First-principles data

| compound | case | functional | remark | energy relative to AbbA BaaB stacking [meV per unit cell] | interlayer spacing between the facing atomic planes [Å] |
|---|---|---|---|---|---|
| an antiparallel bilayer of GaSe in AbbA CbbC stacking | sites lettered from the bottom, anions in capitals | rev-vdW-DF2 | not checked against measurements; sensitive to the choice of valence shells | -3.07 | 3.183 |